Calculated properties

At the HSE06 level, the Auᵢ defect in zinc-blende Ge₀.₅Si₀.₅ (F4̄3m) (remark: a lower state may be missing; a less sure level; unreliable, as a larger cell changes the relaxation energy greatly; this method missed its lab check on levels) shows a relaxation energy E_rel (hole capture, initial charge 0) of 0.16 eV.

According to r2SCAN, AlAs (F4̄3m) (sheared along [110] on (001), cell otherwise free to relax) has a separation of the aluminum–arsenic neighbours most extended by the load when sheared to 17.5% strain of 2.565 angstrom, a separation of the aluminum–arsenic neighbours most extended by the load when sheared to 21% strain of 2.595 angstrom, a separation of the aluminum–arsenic neighbours most extended by the load when sheared to 24.5% strain of 2.629 angstrom, a separation of the aluminum–arsenic neighbours most extended by the load when sheared to 28% strain of 2.669 angstrom, a separation of the aluminum–arsenic neighbours most extended by the load when sheared to 31.5% strain of 2.721 angstrom and a separation of the aluminum–arsenic neighbours most extended by the load when sheared to 35% strain of 2.778 angstrom.

According to optB88-vdW//rev-vdW-DF2, Al(iPr-amd)I2 adsorbed at the Al-terminated Ni₂Al₃(101̄1) surface (iPr-amd: N,N'-diisopropylacetamidinate) (remark: the same calculation in rev-vdW-DF2 missed its lab check on binding energies; some starts fell apart, so it may be short-lived) has a harmonic free energy of adsorption at 10 Pa and 200 °C of -0.70 eV, a harmonic free energy of adsorption at 10 Pa and 300 °C of -0.35 eV and a harmonic free energy of adsorption at 10 Pa and 400 °C of -0.02 eV.

At the PBEsol on HSE06 geometries level, the (Sc(Al)–Hf(Al)) defect complex in wurtzite AlN (P6₃mc) (charge 0, spin 1/2, about C1 symmetry, nucleus: Sc with 4 N at 2.05 to 2.11 Å, part of the defect and with the most spin) shows a net unpaired spin inside the atomic Voronoi polyhedron of 0.288 electrons.

At the r2SCAN level, Rh (Fm3̄m) (uniaxial strain ε_zz, z ⊥ (110), ε_xx = ε_yy = ε_xy = 0) (remark: run without spin, though a magnetic state lies lower at the highest stress) shows a frequency of the softest non-translational phonon mode in a small supercell under 6% tensile strain (negative values denote imaginary modes) of 2.65 THz and a frequency of the softest non-translational phonon mode in a small supercell under 9% tensile strain (negative values denote imaginary modes) of 1.69 THz.

At the r²SCAN+rVV10 level, a free-standing GeO₂(101) thin film (rutile, P42/mnm, 6 cation layers) (2×1 cell, on both faces each of 1 O replaced by 2 F, 46 Å² cell) (remark: not checked against measurements; rough) shows a triplet energy relative to the singlet of 3.9 eV.

At the HISS level, an O vacancy near the interface of amorphous SiO2 on β-Ga2O3(010) (0.8 Å into the β-Ga2O3 from interface 1, at a site bonded to 2 Ga + 1 Si) (remark: one site in one model; includes a wider rearrangement of the stack; the same calculation in HSE06 missed its lab check) shows a Hubbard U of the defect level, U_eff, with q = +1 as the middle charge state of -0.50 eV.

According to PBEsol on r²SCAN geometries, Cd dissolved in Ta₄N₅ (I4/m) (chemical potentials bounded by the elemental phases or spontaneous vacancy formation, competing compounds not considered) (remark: not checked against measurements; this route is in doubt) has an equilibrium interstitial diffusion activation energy Q in the Ta-rich limit, measured from its lowest-energy site of 5.47 eV and an equilibrium interstitial diffusion activation energy Q in the N-rich limit, measured from its lowest-energy site of 6.33 eV.